| formula | case | functional | remark | Arrhenius E_des for intact molecular desorption at 250 °C [eV] | log10 of the molecular desorption rate constant in s⁻¹ at 150 °C | log10 of the molecular desorption rate constant in s⁻¹ at 250 °C | log10 of the molecular desorption rate constant in s⁻¹ at 350 °C | log10 of the molecular desorption rate constant in s⁻¹ at 450 °C |
|---|---|---|---|---|---|---|---|---|
| amorphous Si3N4 surface with 4.3 NH2 nm⁻² and 4.3 NH nm⁻² | (ethylcyclopentadienyl)(pyrrolyl)ruthenium adsorbed, 1.16 nm² cell | transition-state theory on ωB97M-V//r²SCAN+rVV10 | not checked against measurements; one patch of a glass that a learned potential made; the slab has a lower form | 0.94 | 6.7 | 8.9 | 10.3 | 11.3 |
| W (110), bare | butanal adsorbed, 1.13 nm² cell | transition-state theory on optB88-vdW//r²SCAN+rVV10 | not checked against measurements | 2.25 | -8.0 | -2.9 | 0.6 | 3.1 |